First-principles data

Compound & Symmetry & System & Theory & Electron affinity χ [eV] \\
\hline
InGa3Al2As6 & C2 & (1 0 0) surface plane, d_slab = 12.1 Å & r2SCAN+D3(BJ)-ATM & 4.1 \\